Calculated properties

Pb₄Se₃Te (P4mm) by DFT (LDA) -> average volume per atom 28.5 A^3/atom
LuGa₂AlO₆ (R3) by HSE06@PBE -> calculated band gap 5.51 eV
Zn₃S₂Te (P3m1), under biaxial strain of +1% in the (0001) plane by DFT (LDA) -> cell parameter a 3.958 Å, unit-cell edge length c 9.561 Å, density 4.966 g/cm^3, average nearest-neighbour interatomic distance 2.346 Å, shortest Te–neighbor distance in the first coordination shell 2.521 Å, d_max from Te to its first coordination shell 2.593 Å
HfZrO₄ (P4̄m2) by DFT-PBEsol -> static dielectric constant ε0 55.3 [measured: Hf0.5Zr0.5O2 (alloy): static permittivity = 61 (10 nm film, 1 kHz, zero bias, oxygen-deficient (0.1 s ozone dose), mixed orthorhombic/tetragonal, small-signal capacitance)]
Sn₄Se₃S₅ (Cm) by r²SCAN+rVV10 -> electron effective mass 0.52 m_e
Mg₆CoNi₂ (P2), under biaxial strain of +1% in the (001) plane by MACE-MPA-0 (machine-learned potential) -> E_strained − E_unstrained 1.202 meV per atom, average in-plane stress (tensile positive) 1.099 GPa
LaTaCoAu (Amm2) by MACE-MPA-0 (machine-learned potential) (remark: without LO-TO splitting) -> highest-frequency Γ mode without LO–TO splitting 173 1/cm
TiNbCN (R3m) by PET-OMat-S (machine-learned potential) -> enthalpy of formation -1.07 eV per atom